## RuF₄(ads) → RuF₃(ads) + F(ads) on RuAl(100) (Al termination, C precoverage 7.4 nm⁻²), 1.07 nm² cell
rev-vdW-DF2 results
remark: the layer has a lower arrangement that the search missed; the surface itself rearranges; the layer rearranges into a lower form than its reference; the search may have missed a lower arrangement of the layer; further bonds break past the saddle
ruthenium-fluorine distance in the activated complex (bond being broken): 2.74 Å
imaginary frequency of the transition state (magnitude, rigid slab): 183 1/cm
q_Bader(ads) at the TS: -3.20 e

## low-density a-InGaZnO4 model with ρ = 5.53 g·cm⁻³, O atom (bonded to 1 Ga and 2 Zn; 3.21 Å from the defect) at an O vacancy holding one H (charge -1; as H on metal; the missing O was bonded to 2 In and 1 Ga; nearest metals In at 1.9 Å, Ga at 1.9 Å, In at 2.1 Å, Zn at 3.9 Å and Zn at 3.9 Å)
DFT-r2SCAN results
remark: such values missed their lab check; a learned potential made the glass; metals trap two of the electrons, and in HSE06 such forms are almost never as stable as charge +1
C_Q (e²qQ/h) of ¹⁷O: -4.54 MHz
quadrupole asymmetry parameter η: 0.83

## GaN(0001), with three Cl for every four top Ga atoms, etch step *GaCl2 + *N + HF(g) + HF(g) → *GaCl2-F + *N-H + HF(g) (HF splitting its H-F bond over GaCl2 and N, with a second HF as the proton's relay), 1.05 nm² cell
rev-vdW-DF2//r2SCAN+rVV10 results
remark: not checked against measurements; a higher saddle may lie on the way; other bonds change too; the polar slab has an unscreened field; the saddle covers only a later part of the step
activation energy Ea, referenced to the adsorbed state: 1.85 eV
ETS relative to the separated reactants: 1.13 eV
overall activation barrier including product desorption (maximum energy increase from any state to a subsequent one): 1.85 eV

## Ga-substituted wurtzite Al0.67Sc0.33N (16.7% cation-site substitution), (0001) film at -1% biaxial strain, one quasi-random Al24Sc16Ga8N48 cell, uniform polarization reversal through the layered hexagonal structure
DFT-PBEsol results
half of the polarisation reversal 2P_s along the c-axis: 118.3 μC cm⁻²

## the aqueous cleavage of the Zr-O bond of Zr(OH)3-OZr(OH)3 (a cluster model of ZrO2) by OH⁻, 3 further explicit waters, etchant at 1 mol/L, hydrolysis
ωB97M-V/C-PCM//B3LYP-D4 results
remark: this method missed its lab check; the change with temperature is unreliable; the metal has fewer neighbors than in many solids, so may react far more easily than its film; the metal may hold too few waters; ωB97M-V's barriers on metals are below measured ones; forms with a further bridge, which can be much lower, were left out
log10 of the Eyring rate constant per bond (s⁻¹) at 80 °C and 1 M etchant: 4.1

## H2O(a) + O(a) → 2 OH(a) step on the CoSi(100) slab with both Co and Si in the terminating layer
harmonic transition-state theory on RPBE//rev-vdW-DF2 results
remark: a lower minimum lies just before the saddle
base-10 logarithm of the per-site forward rate constant in s⁻¹ at 200 °C and unit coverages: 13.0
base-10 logarithm of the per-site forward rate constant in s⁻¹ at 300 °C and unit coverages: 13.1
base-10 logarithm of the per-site forward rate constant in s⁻¹ at 400 °C and unit coverages: 12.9

## 2H-WSe2, substitutional Fe on the W site, in the growth that favours it most, with chemical potentials relative to the elements of -0.64 eV for Fe and -1.46 eV for W
r2SCAN+rVV10 with HSE06 band edges results
remark: not checked against measurements
formation energy for EF in the middle of the band gap: 1.87 eV

## gaseous RuBr(CO)4⁺, singlet, cation of: bromotetracarbonylruthenium
ωB97X-D3(BJ) results
Ru–Br distance: 2.395 Å
shortest centre–ligand Ru–C bond distance: 1.867 Å
longest center-to-ligand Ru–C distance: 2.009 Å
smallest Br–Ru–C bond angle: 85 degrees
widest Br–Ru–C angle: 162 degrees
narrowest C–Ru–C angle: 89 degrees

## monoclinic HfO2 (P21/c), substitutional N on the O site adjacent to the F interstitial, charge -1, spin 1/2, on the O site with 3 Hf at a mean 2.08 Å, about C1 symmetry, nucleus: O with 4 Hf at 2.12 to 2.29 Å, 2.65 Å from the atom with the most spin
r2SCAN on HSE06 geometries results
remark: this charge is never the stable one
e²qQ/h for ¹⁷O: -0.84 MHz
spin density integrated over the atom's Voronoi cell: 0.023 electrons

## gaseous ZrF4(CO)⁻, doublet, anion of: carbonyltetrafluorozirconium
ωB97X-D3(BJ) results
shortest centre–ligand Zr–F bond distance: 1.966 Å
longest center-to-ligand Zr–F distance: 1.979 Å
Zr–C distance: 2.263 Å
smallest C–Zr–F bond angle: 81 degrees
widest C–Zr–F angle: 135 degrees
narrowest F–Zr–F angle: 93 degrees

## MoSi2 (I4/mmm), free-standing 0.78 nm thick (001) film, 6 atomic layers, both faces Si-terminated and cut 1.29 Å above the next Mo layer, 300 K, current along [110]
PBEsol on rescaled r2SCAN geometries results
remark: not checked against measurements; very sensitive to the Fermi level
ballistic conductance per unit width for a Fermi level shift of -0.2 eV: 8.04 G₀/nm
ballistic conductance per unit width for a Fermi level shift of -0.1 eV: 5.38 G₀/nm
ballistic conductance per unit width for a Fermi level shift of +0.1 eV: 6.07 G₀/nm
ballistic conductance per unit width for a Fermi level shift of +0.2 eV: 6.80 G₀/nm

## amorphous Ga2O3 (a-Ga2O3), O atom (bonded to 3 Ga; 2.90 Å from the defect) at an O vacancy (charge 0; the missing O was bonded to 4 Ga; nearest metals Ga at 1.4 Å, Ga at 2.0 Å, Ga at 2.1 Å, Ga at 2.2 Å and Ga at 3.4 Å)
DFT-r2SCAN results
remark: not checked against measurements; a learned potential made the glass; with the core hole its sign may differ
ΔEB(O 1s, initial state) with respect to the pristine-film O average: -0.27 eV
initial-state O 1s core-level binding energy shift relative to the same atom in the defect-free structure: -0.33 eV

## α-quartz SiO2 (P3221), substitutional C on the Si site adjacent to substitutional C on the Si site, charge +1, spin 1/2, about C1 symmetry, nucleus: O with 2 Si at 1.61 Å, 2.61 Å from the atom with the most spin
DFT-HSE06 results
¹⁷O isotropic hyperfine coupling constant: -1.49 MHz
b(¹⁷O) in A∥ = a + 2b: -6.83 MHz
e²qQ/h for ¹⁷O: -5.36 MHz
η: 0.37
spin density integrated over the atom's Voronoi cell: 0.034 electrons
atomic s spin population ρs (PAW sphere): 0.001 electrons

## a free-standing (111) film of 5 cation layers cut from monoclinic (P21/c) Hf0.5Zr0.5O2, Hf and Zr in alternate planes, with 3 HCl taken up on each face per 49 Å² cell
r2SCAN on r2SCAN+rVV10 geometries results
remark: not checked against measurements; sensitive to the arrangement of H
magnitude of the vacuum-level step across the film: 0.86 eV

## hydrogen-covered 2×1 silicon (001) surface, band of the Si-H stretch of SiH bonded to three Si (one mode per cell) at the reacting site before the step BH3(g) + H* → BH2* + H2(g) (at a surface Ge atom next to Si), 2.4 nm² cell
rev-vdW-DF2 results
harmonic normal-mode frequency: 2081 1/cm

## (111) surface of iridium with 25% of its fcc hollows occupied by oxygen in a 2×2 superstructure, Al atom (in CH3AlCl; bonded to Cl and C, and to O and 2 Ir of the surface) of reacted AlMe2Cl (split into CH3AlCl (on Ir and O) and CH3 (on O)), coverage 0.98 per nm²
PBEsol ΔSCF on r2SCAN+rVV10 geometries results
remark: its lab check passed, but had no case like this; its calibration, in a metal, may not carry over; other products may be lower
Fermi-referenced Al 2p3/2 XPS binding energy calibrated to a single measured peak: 73.35 eV